Computed values

amorphous Si3N4 with 4.3 F and 4.3 NH per nm², surface Si atom (bonded to F and 2 N, and to O of the adsorbate; 0.7 Å below the adsorbate-free surface's top heavy atom) beside reacted H2O (split into OH (on Si) and H (on N)), 0.86 nm⁻² coverage by HSE06 ΔSCF on r2SCAN+rVV10 geometries (remark: its lab check passed, but had no case like this; one small patch, and a learned potential made the glass; the surface is metastable, as it has a lower form; other products may be lower) => Si 2p3/2 core-level binding energy (CLBE, from the surface's pre-adsorption vacuum level, aligned to one measured peak) 108.33 eV, Si 2p3/2 binding energy shift relative to the substrate peak 1.24 eV